Simulation summary

PBEsol predicts that ordered Mg₀.₅Zn₀.₅O (space group No. 129) (superlattice, 2/2 stacking) has a Voigt–Reuss–Hill shear modulus of 93.93 GPa, a VRH Young's modulus of 238.6 GPa, a Poisson's ratio from the Hill-averaged bulk and shear moduli of 0.270, a vL (polycrystal) of 7.509 km/s, an isotropic aggregate VS of 4.213 km/s and a Debye temperature derived from elastic moduli of 658.0 K.